Task: estimate the r²SCAN result for tetragonal MnPtZnGa (No. 119) (remark: metallic, and in good metals electrons carry most of the heat).
Answer: bulk over shear modulus 2.67, longitudinal sound speed 4.40 km/s, transverse sound speed 2.20 km/s, mean sound speed 2.47 km/s, Debye temperature 302 K and minimum lattice thermal conductivity 0.83 W/(m K)

Q: What does r²SCAN give for MgZn2S3 (Imm2)?
A: The bulk over shear modulus is 2.45, the longitudinal sound speed is 5.71 km/s, the transverse sound speed is 2.94 km/s, the mean sound speed is 3.29 km/s, the Debye temperature is 357 K and the minimum lattice thermal conductivity is 0.86 W/(m K).

Task: estimate the r2SCAN+rVV10 result for La6SiSb2S3 (C2/m) (remark: metallic, and in good metals electrons carry most of the heat).
Answer: bulk over shear modulus 1.76, longitudinal sound speed 4.60 km/s, transverse sound speed 2.61 km/s, mean sound speed 2.91 km/s, Debye temperature 281 K and minimum lattice thermal conductivity 0.57 W/(m K)

Task: estimate the r2SCAN+rVV10 result for Ba2ZnGaN (P21/m) (remark: metallic, and in good metals electrons carry most of the heat).
Answer: bulk over shear modulus 2.44, longitudinal sound speed 3.36 km/s, transverse sound speed 1.73 km/s, mean sound speed 1.94 km/s, Debye temperature 192 K and minimum lattice thermal conductivity 0.42 W/(m K)

Q: What does r²SCAN give for hexagonal Sc6PdTe2 (No. 189) (remark: metallic, and in good metals electrons carry most of the heat)?
A: The bulk over shear modulus is 2.17, the longitudinal sound speed is 4.89 km/s, the transverse sound speed is 2.61 km/s, the mean sound speed is 2.92 km/s, the Debye temperature is 309 K and the minimum lattice thermal conductivity is 0.71 W/(m K).

Task: estimate the r²SCAN result for tetragonal Ni4IrPt4 (No. 139) (remark: metallic, and in good metals electrons carry most of the heat).
Answer: bulk over shear modulus 2.55, longitudinal sound speed 4.72 km/s, transverse sound speed 2.40 km/s, mean sound speed 2.69 km/s, Debye temperature 337 K and minimum lattice thermal conductivity 0.94 W/(m K)

Q: What does r²SCAN give for monoclinic Sc6AsTe3Se2 (No. 12) (remark: metallic, and in good metals electrons carry most of the heat)?
A: The bulk over shear modulus is 1.73, the longitudinal sound speed is 5.00 km/s, the transverse sound speed is 2.86 km/s, the mean sound speed is 3.18 km/s, the Debye temperature is 333 K and the minimum lattice thermal conductivity is 0.74 W/(m K).

Q: What does r2SCAN+rVV10 give for MgInTe2 (R-3m) (remark: metallic, and in good metals electrons carry most of the heat)?
A: The bulk over shear modulus is 1.76, the longitudinal sound speed is 3.87 km/s, the transverse sound speed is 2.20 km/s, the mean sound speed is 2.44 km/s, the Debye temperature is 240 K and the minimum lattice thermal conductivity is 0.50 W/(m K).

Q: What does r²SCAN give for triclinic CuZnP2O7 (No. 2)?
A: The bulk over shear modulus is 2.36, the longitudinal sound speed is 6.83 km/s, the transverse sound speed is 3.55 km/s, the mean sound speed is 3.98 km/s, the Debye temperature is 536 K and the minimum lattice thermal conductivity is 1.6 W/(m K).

Task: estimate the r²SCAN result for SrPtRhO6 (P312).
Answer: bulk over shear modulus 2.52, longitudinal sound speed 4.97 km/s, transverse sound speed 2.53 km/s, mean sound speed 2.84 km/s, Debye temperature 351 K and minimum lattice thermal conductivity 0.96 W/(m K)

Q: What does r²SCAN give for Ba2Rh2Sn2N (C2/m) (remark: metallic, and in good metals electrons carry most of the heat)?
A: The bulk over shear modulus is 2.41, the longitudinal sound speed is 3.45 km/s, the transverse sound speed is 1.78 km/s, the mean sound speed is 2.00 km/s, the Debye temperature is 202 K and the minimum lattice thermal conductivity is 0.45 W/(m K).

Q: What does r²SCAN give for orthorhombic BaRuAl4 (No. 51) (remark: metallic, and in good metals electrons carry most of the heat)?
A: The bulk over shear modulus is 1.69, the longitudinal sound speed is 4.76 km/s, the transverse sound speed is 2.74 km/s, the mean sound speed is 3.04 km/s, the Debye temperature is 324 K and the minimum lattice thermal conductivity is 0.73 W/(m K).